Simulation summary

Formula	Symmetry	System	Theory	Remark	Result
Pt$_3$Mg	Pm$\bar{3}$m	neutral platinum-on-magnesium antisite defect, Pt-rich limit, 32-atom supercell	DFT (PBEsol)	doubtful	defect formation energy -0.03 eV
Pt3Ag2	I4/mmm	(110) surface, 5.9 Å film	DFT (PBEsol)	-	calculated band gap E$_g$ 0.00 eV